Computed values

formula  space group  functional  remark  ΔE_f [eV/atom]
Cs3K2AgSb2  R-3m, #166  GGA-PBEsol  -  -0.4
MgNbCu4  F-43m, #216  SevenNet-l3i5 (machine-learned potential)  -  0.0
Hg2Cu3S5  R3m, #160  HSE  -  -0.1
Cs2Cd2OSe2  C2/m, #12  GGA-PBEsol  -  -1.0
MgZnGaAl2  I4mm, #107  r²SCAN  -  -0.1
AsSe2S3F  P1, #1  RPA@r2SCAN  doubtful: it includes the strain energy of another functional's geometry  -0.4
SnMoS3Te  P3m1  BEEF-vdW  -  -0.4
V5Al  Cmmm, #65  PET-OMat-S (machine-learned potential)  -  -0.1
CaPd2Ga3  P6/mmm, #191  optB88-vdW  doubtful: it includes the strain energy of another functional's geometry  -0.6
PbGe7  I-42m, #121  optPBE-vdW  doubtful: it includes the strain energy of another functional's geometry  0.1
K2Li2TiS4  C222, #21  r2SCAN+D3(BJ)+SOC  -  -1.6
Mg3O2Se  Immm, #71  GGA-PBEsol  -  -2.0
ZrLiSi  P-6m2  PET-OMAD-S (machine-learned potential)  -  -0.5
MgLaPdSi2  I-4m2, #119  DFT-LDA  -  -0.8
MgZnSeS  I41md  PET-MAD-S 1.6 (machine-learned potential)  -  -1.1
InAl4N2As3  R3m  GGA-PBEsol  -  -0.3
Cs2LiAlF6  P-3m1, #164  HSE  doubtful: it includes the strain energy of another functional's geometry  -3.3
ZrTaTi2Ge2  P4mm, #99  PET-OMat-S (machine-learned potential)  -  -0.6
InGaN2  Cm  rev-vdW-DF2  doubtful: it includes the strain energy of another functional's geometry  -0.2
SnAs2O6F2  P-3m1, #164  GAM  doubtful: it includes the strain energy of another functional's geometry  -1.4
Zr4TiNb3Ge4  I-42m  r2SCAN+SOC  -  -0.8
CsRbY2O4  P-6m2, #187  GGA-PBEsol  -  -2.8
Pt2AgGa2  P-3m1  HSE  -  -0.5
K4CdP2  R-3m  r2SCAN+rVV10  -  -0.4